Simulation summary

- tetragonal RbKGa$_{3}$ (I4/mmm): r2SCAN occupation n_4p per Ga atom 2.3, occupied Ga 4p band centre relative to the VBM -2.50 eV
- 413 MAX phase AlTi$_{4}$N$_{3}$: r2SCAN average QTAIM atomic volume of Al 20.7 Å^3, average QTAIM atomic volume of Ti 8.9 Å^3, average QTAIM atomic volume of N 11.2 Å^3